Computed values

DFT-r2SCAN gives ordered K1.5Na0.5SO4 (P-3m1) an electron–LO-phonon coupling constant αe of 4.79, an electron polaron binding energy of 173 meV, an electron polaron mass of 1.8 m₀ and a mean longitudinal optical phonon energy of 34 meV. DFT-r2SCAN gives potassium trivanadate (P21/m) an electron–LO-phonon coupling constant αe of 6.03, a Fröhlich coupling constant α for holes of 8.00 and a mean longitudinal optical phonon energy of 56 meV. DFT-r2SCAN gives magnesium cobalt sulfide (Fd-3m) an electron–LO-phonon coupling constant αe of 0.189, an electron polaron binding energy of 7.1 meV, an electron polaron mass of 0.95 m₀, a Fröhlich coupling constant α for holes of 0.308, a hole polaron stabilization energy of 12 meV and a polaron effective mass mp* (holes) of 2.3 m₀. DFT-r2SCAN predicts that pyrite-type zinc diselenide has an electron–LO-phonon coupling constant αe of 0.842, an electron polaron binding energy of 18 meV, an electron polaron mass of 0.51 m₀, a Fröhlich coupling constant α for holes of 0.974, a hole polaron stabilization energy of 21 meV and a polaron effective mass mp* (holes) of 0.55 m₀.